Calculated properties

crystal & space group & system & method & remark & result \\
\hline
PtNiGe2 & P21/m & Au substituting for Pt, 25% Au & HSE06 & - & average DOS within approximately ±0.4 eV of the Fermi level 0.265 states/eV per atom \\
V6WO12 & R-3 & neutral O interstitial, 38-atom cell & r2SCAN+D3(BJ)-ATM & - & average DOS within approximately ±0.4 eV of the Fermi level 0.280 states/eV per atom; spin polarization near the Fermi level 98.73 %; total magnetic moment per cell 22 μ_B; maximum local spin moment 1.590 μ_B \\
Ag₆Pt₅ & Cm & neutral Ag-site vacancy (site 1 of 6), supercell size: 33 atoms & r2SCAN & - & average DOS within approximately ±0.4 eV of the Fermi level 0.521 states/eV per atom \\
L21 AlCo₂Nb & - & substitutional Ga on the Al site, site fraction 1/8 & r2SCAN+rVV10 & - & average DOS within approximately ±0.4 eV of the Fermi level 0.244 states/eV per atom; spin polarization near the Fermi level 90.18 %; total magnetic moment per cell 16 μ_B; maximum local spin moment 1.185 μ_B \\
Ga₂NiZr₆ & P6̄2m & neutral Ga self-interstitial, supercell size: 27 atoms & optB88-vdW & - & average DOS within approximately ±0.4 eV of the Fermi level 1.002 states/eV per atom \\
In₄AgY₅ & P4/mmm & substitutional Ge on the In site (14-fold site), site fraction 1/16 & r2SCAN & - & average DOS within approximately ±0.4 eV of the Fermi level 0.620 states/eV per atom \\
Rh3Pt5 & C2 & neutral Pt vacancy (next to 6 Pt and 6 Rh), 32-atom cell & HSE06 & - & average DOS within approximately ±0.4 eV of the Fermi level 1.071 states/eV per atom \\
SnPtTi₆ & Pm3̄ & - & rev-vdW-DF2 & - & average DOS within approximately ±0.4 eV of the Fermi level 1.220 states/eV per atom \\
Al₈YCa₃ & P3m1 & neutral Ca-site vacancy (next to 12 Al, 3 Ca and 1 Y), supercell size: 36 atoms & optB88-vdW & - & average DOS within approximately ±0.4 eV of the Fermi level 0.531 states/eV per atom \\
Sc2AgGa2 & P4/mbm & neutral Sc vacancy, 30-atom cell & PBEsol & - & average DOS within approximately ±0.4 eV of the Fermi level 0.677 states/eV per atom \\
WAs₂ & C2/m & substitutional Zn on the W site, site fraction 1/12 & LDA & - & average DOS within approximately ±0.4 eV of the Fermi level 0.406 states/eV per atom \\
Ir₇Mn₄Ge₆ & Im3̄m & substitutional Ag on the Ir site (6-fold site), site fraction 1/14 & PBEsol & not the ground state & average DOS within approximately ±0.4 eV of the Fermi level 0.580 states/eV per atom; spin polarization near the Fermi level 13.86 %; total magnetic moment per cell 32.71 μ_B; maximum local spin moment 3.827 μ_B \\
SnSi₄C₂Ge₃ & Cm & neutral C self-interstitial, supercell size: 30 atoms & HSE12s & - & average DOS within approximately ±0.4 eV of the Fermi level 0.106 states/eV per atom \\
Sn₃Pd₄LaBa₂ & P4̄m2 & neutral Pd-site vacancy (site 2 of 3), supercell size: 30 atoms & r2SCAN & - & average DOS within approximately ±0.4 eV of the Fermi level 0.601 states/eV per atom \\
Ni₉MoTi₂ & P4/mmm & - & v2-sregTM & - & average DOS within approximately ±0.4 eV of the Fermi level 1.102 states/eV per atom \\
Ni₂VTiSiGe₃ & C2/m & - & r2SCAN & - & average DOS within approximately ±0.4 eV of the Fermi level 0.591 states/eV per atom \\
Y₈Sb₃Te₄S & R3̄m & substitutional Sn on the Sb site, site fraction 1/6 & PBEsol & - & average DOS within approximately ±0.4 eV of the Fermi level 0.403 states/eV per atom \\
WC-type NbN & - & substitutional Sc on the Nb site, site fraction 1/18 & r2SCAN+SOC & - & average DOS within approximately ±0.4 eV of the Fermi level 0.272 states/eV per atom \\
Nb₂PdSe₆ & C2/m & - & r2SCAN & - & average DOS within approximately ±0.4 eV of the Fermi level 0.186 states/eV per atom \\
Sn₂LaLi & Cmcm & substitutional Lu on the La site, doped with 25% lutetium & vdW-DF-cx & doubtful: the cells may differ in a second way, such as a distortion that only some of them made, so their differences needn't come from the stated change & average DOS within approximately ±0.4 eV of the Fermi level 0.295 states/eV per atom \\
Sr3Si5 & P31m & neutral Si vacancy (3-fold site), 48-atom cell & r2SCAN+SOC & - & average DOS within approximately ±0.4 eV of the Fermi level 0.322 states/eV per atom \\
InAl₂PdRh₂Zr₃ & Amm2 & - & LDA & - & average DOS within approximately ±0.4 eV of the Fermi level 0.487 states/eV per atom \\
InZn₃Hf₂ & Fmmm & neutral Hf-on-In antisite, supercell size: 36 atoms & r2SCAN+rVV10+SOC & - & average DOS within approximately ±0.4 eV of the Fermi level 0.475 states/eV per atom \\
CaCu2Zn2 & I4/mmm & - & r2SCAN & - & average DOS within approximately ±0.4 eV of the Fermi level 0.418 states/eV per atom \\